DFT results

With HSE06, we obtain for copper in an interstitial position (Cuᵢ) in corundum (alumina) (charge 0, spin 1/2, about C1 symmetry, nucleus: Cu with 6 O at 2.01 to 2.35 Å and 2 Al at 2.12 to 2.28 Å, part of the defect, 2.12 Å from the atom with the most spin) (remark: transition-metal guests' couplings missed their lab check; this charge is never the stable one) a Fermi contact contribution to the ⁶³Cu hyperfine coupling of 2693 MHz and an axial hyperfine parameter b of copper-63 (A∥ = a_iso + 2b) of 67.0 MHz.

Calculations on copper on the silicon site (Cu_Si) in α-quartz silica (charge +1, spin 2, about C2 symmetry, nucleus: Cu with 4 O at 1.74 to 1.99 Å, part of the defect and with the most spin) with PBEsol on HSE06 geometries (remark: transition-metal guests' couplings missed their lab check; a lower, rearranged state exists; much of the isotropic part may be the PAW potential's error; the orbital term is left out, and may be large) yield a Fermi contact contribution to the ⁶³Cu hyperfine coupling of -70.4 MHz.